hybrid DFT (HSE06) run on Cs3PdH3 [P4/mmm, #123] finished: calculated Eg (direct) = 2.00 eV
r2SCAN+rVV10 run on RbK4Cl5 [Pmmm, #47] finished: calculated Eg (direct) = 4.75 eV
HSEsol run on LiSrP [P-6m2, #187] finished: calculated Eg (direct) = 1.70 eV, theoretical density = 3.18 g/cc
PBE0 run on LuYTa2O8 [C2, #5] finished: calculated Eg (direct) = 6.70 eV, theoretical density = 8.66 g/cc
r2SCAN0 run on cubic RbSrCl3 finished: calculated Eg (direct) = 7.29 eV, theoretical density = 2.59 g/cc, energy above the convex hull of competing phases = 71 meV atom⁻¹
hybrid DFT (HSE06) run on Ba3Dy4O9 [R32, #155] (remark: 4f levels left out) finished: calculated Eg (direct) = 4.78 eV
DFT (r2SCAN) run on KSbTeO6 [Imma, #74] finished: calculated Eg (direct) = 2.22 eV
hybrid DFT (HSE06) run on double perovskite Sr2AlTaO6 [Fm-3m] finished: calculated Eg (direct) = 5.27 eV, calculated fundamental gap including spin–orbit effects = 5.18 eV, theoretical density = 6.76 g/cc, energy above the convex hull of competing phases = -38 meV atom⁻¹
hybrid DFT (HSE06) run on BeIn2S4 [I-42m, #121] finished: calculated Eg (direct) = 2.77 eV, theoretical density = 3.81 g/cc, energy above the convex hull of competing phases = 0 meV atom⁻¹
hybrid DFT (HSE06) run on Sn3BrCl5 [Amm2, #38] finished: calculated Eg (direct) = 3.63 eV
r2SCAN+U run on SrAg2MnV2O8 [C2/c, #15] finished: calculated Eg (direct) = 2.21 eV
hybrid DFT (HSE06) run on half-Heusler LiBeN finished: calculated Eg (direct) = 6.62 eV